Simulation summary

Task: estimate the GFN1-xTB (tight binding) result for HgLiSi$_{12}$ (P6/mmm).
Answer: mean atomic volume 31.7 A^3/atom

Q: What does vdW-DF-cx give for BiCo$_{4}$In (P$\bar{6}$m2) (under 12 GPa pressure)?
A: The net magnetization is 0.40 μB/atom.

Q: What does r²SCAN+D3(BJ)-ATM give for CuK$_{5}$Sb$_{2}$ (R$\bar{3}$m) (ε$_{biax}$ = +2.4% in the (0001) plane)?
A: The lowest zone-center optical phonon frequency (negative if imaginary) is 35.92 1/cm, the average electronic part of the relative permittivity is 5.815 and the long-wavelength index of refraction (isotropic average) is 2.411.

Q: What does MACE-MPA-0 (machine-learned potential) give for AgLaO$_{2}$ (R$\bar{3}$m)?
A: The mean atomic volume is 20.0 A^3/atom.